First-principles data

At the DFT-r2SCAN level, bulk Ge (Fd-3m) containing Si_Ge defects at a site fraction of 0.463% (2.0×10²⁰ cm⁻³) (neutral dopants in a periodic supercell, undoped r2SCAN lattice parameters, without SOC, CBM taken at L) (remark: not checked against measurements) shows an energy of the Γ valley above the CBM (undoped) of -0.062 eV, a change in Γ-valley energy upon doping, measured from the conduction band edge of 0.006 eV, an energy of the Δ valley (0.81 of the way from Γ to X) above the conduction band minimum in the undoped host of 0.346 eV and a change from undoped to doped in the band-edge-referenced energy of the conduction valley 0.81 of the way from the zone centre to X of -0.004 eV.